DFT results

HSE06 predicts that ordered Cd0.25Zn0.75S (space group P-43m) has a heat of formation of -0.91 eV/atom.

HSEsol gives strontium copper magnesium oxide (Sr7Cu8MgO16) (space group C2/m) a heat of formation of -1.79 eV/atom.

HSE06 with spin-orbit coupling predicts that BiScSe3 (space group P21/m) has a difference between the direct and fundamental band gaps (HSE06+SOC) of 0.09 eV and a HSE06 band gap reduction due to spin-orbit coupling of 0.51 eV.

r2SCAN predicts that the fluorine interstitial in niobium boride (Nb3B2) (space group P4/mbm) has a F–host binding energy for a single guest atom of -0.53 eV, a relaxation volume of one F interstitial of 9.1 Å3 and a Δμ_tot of the cell upon incorporation of a single F atom of 0.00 Bohr magnetons.